Computed values

formula  case  method  remark  result
4-atom Ta cluster on the bare AlN(10-10) surface  lowest-energy flat-lying configuration  r²SCAN+rVV10  the program warned about an electronic state; the flat form isn't level  shortest Ta-Ta distance in the cluster 2.49 Å; shortest distance to a surface N atom 1.98 Å; total Bader charge of the cluster 1.11 e; net Hirshfeld spin moment of the cluster 0.7 μ_B; metal–support adhesion energy of the whole cluster, with the free cluster held in its adsorbed shape (positive if bound) 13.69 eV
Ta_4 supported on single-layer h-BN  lowest-energy non-flat-lying structure  r²SCAN+rVV10  -  shortest Ta-Ta distance in the cluster 2.53 Å; shortest distance to a surface N atom 2.30 Å; total Bader charge of the cluster 1.03 e; net Hirshfeld spin moment of the cluster 0.1 μ_B; metal–support adhesion energy of the whole cluster, with the free cluster held in its adsorbed shape (positive if bound) 2.17 eV
a 3-atom Ta cluster on bare β-Mo2N(001)  lowest flat-lying form  PBEsol  -  shortest Ta-Ta distance in the cluster 2.63 Å; shortest distance to a surface N atom 1.96 Å; total Bader charge of the cluster 0.86 e; net Hirshfeld spin moment of the cluster 0.0 μ_B; metal–support adhesion energy of the whole cluster, with the free cluster held in its adsorbed shape (positive if bound) 12.71 eV
Ta_6 cluster adsorbed on Cu(111)  lowest-energy non-flat-lying structure  r²SCAN+rVV10  -  shortest Ta-Ta distance in the cluster 2.62 Å; shortest distance to a surface Cu atom 2.48 Å; total Bader charge of the cluster 2.03 e; net Hirshfeld spin moment of the cluster 0.0 μ_B; metal–support adhesion energy of the whole cluster, with the free cluster held in its adsorbed shape (positive if bound) 15.05 eV
a 2-atom Ta cluster on bare WC(0001), ending in W  lowest flat-lying form  r²SCAN+rVV10  -  shortest Ta-Ta distance in the cluster 2.50 Å; shortest distance to a surface W atom 2.54 Å; total Bader charge of the cluster 0.30 e; net Hirshfeld spin moment of the cluster 0.0 μ_B; metal–support adhesion energy of the whole cluster, with the free cluster held in its adsorbed shape (positive if bound) 10.42 eV
Ta_5 on the (101) face of α-cristobalite SiO2, single silanol number 4.9 OH/nm²  lowest-energy non-flat-lying structure  r²SCAN+rVV10  may include a change of the surface itself; the program warned about an electronic state  shortest Ta-Ta distance in the cluster 2.49 Å; shortest distance to a surface O atom 2.17 Å; total Bader charge of the cluster 1.19 e; net Hirshfeld spin moment of the cluster 0.9 μ_B; metal–support adhesion energy of the whole cluster, with the free cluster held in its adsorbed shape (positive if bound) 3.31 eV
3-atom Ta cluster on the bare GaN(10-10) surface  lowest-energy flat-lying configuration  r²SCAN+rVV10  the flat form isn't level  shortest Ta-Ta distance in the cluster 2.52 Å; shortest distance to a surface N atom 1.96 Å; total Bader charge of the cluster 2.41 e; net Hirshfeld spin moment of the cluster 0.3 μ_B; metal–support adhesion energy of the whole cluster, with the free cluster held in its adsorbed shape (positive if bound) 12.66 eV
Ta_6 cluster adsorbed on W(110)  lowest-energy non-flat-lying structure  r²SCAN+rVV10  -  shortest Ta-Ta distance in the cluster 2.65 Å; shortest distance to a surface W atom 2.62 Å; total Bader charge of the cluster 1.28 e; net Hirshfeld spin moment of the cluster 0.0 μ_B; metal–support adhesion energy of the whole cluster, with the free cluster held in its adsorbed shape (positive if bound) 24.61 eV
2-atom tantalum nucleus on the surface of monolayer WS2  lowest-energy flat-lying configuration  r²SCAN+rVV10  -  shortest Ta-Ta distance in the cluster 2.35 Å; shortest distance to a surface S atom 2.31 Å; total Bader charge of the cluster 1.13 e; net Hirshfeld spin moment of the cluster 0.4 μ_B; metal–support adhesion energy of the whole cluster, with the free cluster held in its adsorbed shape (positive if bound) 3.18 eV
a 6-atom Ta cluster on monolayer 1T-HfS2  lowest flat-lying form  r²SCAN+rVV10  -  shortest Ta-Ta distance in the cluster 2.59 Å; shortest distance to a surface S atom 2.32 Å; total Bader charge of the cluster 4.05 e; net Hirshfeld spin moment of the cluster 0.0 μ_B; metal–support adhesion energy of the whole cluster, with the free cluster held in its adsorbed shape (positive if bound) 14.40 eV